DFT results

cubic TmNi4In in F-43m, no. 216, (100) surface, terminated by a half layer of Tm, with 2 Ni beneath / r²SCAN / work function φ: 3.4 eV